First-principles data

AlB2PAs2 [Imm2, #44] / r2SCAN meta-GGA / volume 15.8 Å³/atom
Mo3Ni2O8 [P63mc, #186], H at the O position (next to 2 Mo and 2 Ni), 1 in 16 / r2SCAN meta-GGA / cell spin magnetic moment 7 Bohr magnetons
RhWNb14 [Cmmm, #65], neutral W-on-Nb antisite defect (site 4 of 6), 32-atom cell / WC / DOS near E_F (about ±0.4 eV) 1.055 states/eV per atom
Sn3Pd2Ni6Sb [Pmm2, #25] / r2SCAN+rVV10 / calculated electronic band gap 0.00 eV
BiPTe3 [C2/m, #12] / HSE06+D3(BJ) (remark: doubtful: it includes the strain energy of another functional's geometry) / formation energy from the elements 0.03 eV/atom
BaZnAl2 [R-3m], (11-20) surface, 4.3 Å film / PET-MAD-S 1.6 (machine-learned potential) / E_surf 0.74 J m⁻²
ReAgKCl6 [P312, #149] / DFT (PBEsol) / formation energy from the elements -0.93 eV/atom
Cu2CoTi [Fmmm, #69] / SevenNet-l3i5 (machine-learned potential) / bulk modulus K 157 GPa
W2SeTe3, As at the Te position (site 1 of 3) in a sheet, 1 in 18 / DFT-LDA / calculated width of the largest electronic gap close to E_F 1.041 eV / calculated gap between the highest occupied and lowest unoccupied levels 0.000 eV
PtCo3Rh [R3m, #160] / r2SCAN+rVV10 / net magnetization 1.35 μB per atom
NiIr3B3 [R-3, #148] / PBEsol+DMFT / largest long-lived d-shell local moment in the paramagnetic state 0.051 Bohr magnetons / largest unscreened (instantaneous) d-shell local moment 1.047 Bohr magnetons
TiZrSb2 [P21, #4] / r2SCAN meta-GGA / volume 21.3 Å³/atom
YScPd2 [Fm-3m], neutral Pd-on-Y antisite, 32-atom cell / r2SCAN meta-GGA / avg. 1NN radial relaxation around the defect (+ outward, − inward) 0.040 angstrom / maximum host-atom displacement 0.263 angstrom
A15 SnTa3, Y at the Ta position, 1 in 24 / MS-PBEl / DOS near E_F (about ±0.4 eV) 0.957 states/eV per atom
Ca3Sc2HfAs6 [C2/m], neutral As vacancy (site 2 of 2), 36-atom cell, from the pure elements / HSE06 hybrid DFT (remark: doubtful: it includes the strain energy of another functional's geometry) / E_f 0.68 eV
monoclinic wolframite-type copper tungstate, (010) surface plane, 11.0 Å film / r2SCAN meta-GGA (remark: not the ground state) / CBM depth below vacuum 7.31 eV
Y3Si4 [Cmcm, #63], Ga at the Si position (next to 3 Si and 6 Y), 6.25% Ga / DFT-LDA / DOS near E_F (about ±0.4 eV) 0.433 states/eV per atom
AgBC4N4 [P-43m] / HSE06 hybrid DFT / calculated width of the largest electronic gap close to E_F 6.118 eV / calculated gap between the highest occupied and lowest unoccupied levels 6.118 eV
Ni8PdFeMn2 [Amm2, #38], neutral interstitial H atom, 24-atom cell / PBEsol+DMFT / largest long-lived d-shell local moment in the paramagnetic state 3.632 Bohr magnetons / largest unscreened (instantaneous) d-shell local moment 3.773 Bohr magnetons
GaIn3Se2S2 [P3m1, #156], Al at the In position (site 4 of 6), 1 in 18 / DFT-LDA (remark: doubtful: it includes the strain energy of another functional's geometry) / substitutional energy -0.74 eV
Zn5Au [P21/m, #11], (100) surface plane, 7.7 Å film / DFT (PBEsol) / E_surf 1.17 J m⁻²
ScAlNa2Se4 [P2/m, #10] / DFT (PBEsol) / volume 21.7 Å³/atom
RhKRb2F6 [Fm-3m, #225], Tl at the K position, 1 in 4 / MACE-MPA-0 (machine-learned potential) / substitutional energy 2.30 eV
Al3In2PAs4 [Cm, #8], (010) surface plane, 8.2 Å film / r2SCAN meta-GGA / CBM depth below vacuum 3.97 eV
open-framework Si (Si24) [Cmcm], Pb substituting for Si (site 3 of 3), 1 in 60 / HSE06 hybrid DFT / calculated width of the largest electronic gap close to E_F 1.099 eV / calculated gap between the highest occupied and lowest unoccupied levels 1.099 eV; vs expt.: undoped Si (orthorhombic o-Si24 (CAS zeolite type), Cmcm): band gap = 1.3 eV (quasidirect, approximate)
YLa3Te4O4 [C2, #5] / SevenNet-0 (machine-learned potential) / v_t (polycrystal) 2.130 km/s / Debye temperature from elastic constants 249.5 K
Ga3Co2Ti3 [P-62m, #189] / DFT-LDA (remark: doubtful: it includes the strain energy of another functional's geometry) / formation energy from the elements -0.56 eV/atom
CV2 [P-3m1, #164], Ir at the vanadium position, 1 in 18 / HISS / DOS near E_F (about ±0.4 eV) 0.329 states/eV per atom
CuAuYMg, slab model of the (110) surface, about 7 Å thick, with Li for the outermost Au / optB88-vdW / calculated electronic band gap 0.00 eV
Y8Nb4Ir16GaSi11 [Imm2] / r2SCAN meta-GGA / a-axis lattice constant 8.182 angstrom / lattice parameter b 8.200 angstrom / lattice constant c 20.76 angstrom
BiIn2Ni6Sb [P-6m2, #187], neutral In vacancy defect, 30-atom cell, from the pure elements / MACE-MPA-0 (machine-learned potential) / E_f 2.50 eV
TiCoGe, (10-10) film, about 10 Å thick (on the ordered crystal's own axes) / HSE06 hybrid DFT / DOS near E_F (about ±0.2 eV) 0.645 states/eV per atom